Simulation summary

r2SCAN+rVV10 predicts that PtSbAs (210) (P2₁3, no. 198) (remark: may be polar) has a specific surface energy of 1.55 J/m2. r2SCAN gives ZrTaVIr₃Sn₂Bi (011) (Cm, no. 8) (remark: may be polar) a specific surface energy of 1.74 J/m2. r2SCAN gives intermetallic NbPt₃ (112) (I4/mmm, no. 139) a specific surface energy of 1.99 J/m2. r2SCAN predicts that the (201) surface of Ir3PdSi2 (P-4m2) has a specific surface energy of 2.19 J/m2.